Simulation summary

Crystal & Space group & System & Functional & BEEF-vdW energy relative to the lower-energy structure reported in its trial [meV/atom] \\
\hline
ThNH & R-3m & compare: structure & BEEF-vdW against the same structure & 18 \\